Calculated properties

| formula | symmetry | system | theory | result |
|---|---|---|---|---|
| tetragonal Ca2Ge7O16 | #117 | (110)-oriented surface | r2SCAN meta-GGA | surface energy 1.15 J/m² |
| tetragonal LiPt3 | #139 | - | r2SCAN meta-GGA | bulk modulus 199 GPa |
| tetragonal ReGaSi | #129 | H interstitial | r2SCAN meta-GGA | binding energy of one added H atom -1.55 eV; volume that one added H atom takes up 3.3 Å³; change of the cell's net moment with one H atom added 0.00 μB |
| rhombohedral Na2Li6CeO6 | #148 | - | r2SCAN meta-GGA | energy of formation -2.26 eV per atom |
| cubic Lu4Ir2N | #227 | - | r2SCAN meta-GGA | density 14.14 g/cm³; energy above competing phases 126 meV/atom; cohesive energy 6.29 eV/atom; states at Fermi level 0.65 per eV per atom |
| BaNb3O6 | R32 | - | r2SCAN meta-GGA | energy of formation -2.86 eV per atom |
| SrDy3Si4 | P21/m | - | r2SCAN+rVV10 | shear modulus 59 GPa; Young's modulus 142 GPa |
| cubic ZrNi4Cd | #216 | - | BEEF-vdW | volume 13.9 Å³ per atom |
| Y5Hf3N8 | R-3m | - | r2SCAN meta-GGA | volume 13.3 Å³ per atom |
| orthorhombic SrV2O5 | #59 | - | HSE06 hybrid DFT | net moment 0.00 μB per atom |
| BaY2Pd3 | P4/mmm | - | r2SCAN meta-GGA | energy of formation -0.77 eV per atom |
| tetragonal BiOS | #139 | - | r2SCAN+rVV10 | density 7.64 g/cm³; energy above competing phases 81 meV/atom; cohesive energy 3.75 eV/atom |